Calculated properties

## C6 Nb1 Ta4 Ti1 [C2/m]
PET-OMAD-S (machine-learned potential) results
formation energy: -0.8 eV/atom

## Cd3 S1 Se2 Te1 Zn1 [P1]
DFT (PBEsol) results
remark: doubtful
mean electronic relative permittivity: 8.008
long-wavelength refractive index (mean over directions): 2.830

## Pb2CdSTe2 [P-3m1]
EV93 results
hole mass (harmonic mean over directions): 0.709 m_e

## Be3ZnS2Se2 [R3m], -3% biaxial strain in the (0001) plane
HSE06 hybrid DFT results
calculated band gap: 2.2 eV

## FeSi2 [P4/mmm], -2.4% biaxial strain in the (001) plane
SG4 results
lowest optical phonon at the zone centre (negative if imaginary): 237.2 cm⁻¹

## A15 Mo3Ge
vdW-DF-cx results
formation energy: -0.2 eV/atom
experiment: formation enthalpy = -21 kJ/mol

## TiRhCu [C2/c], +4.5% biaxial strain in the (010) plane, other dimensions held
MACE-MPA-0 (machine-learned potential) results
lowest optical phonon at the zone centre (negative if imaginary): 45.69 cm⁻¹

## ZnIr2S4 [Fd-3m]
PET-OMAD-S (machine-learned potential) results
formation energy: -0.5 eV/atom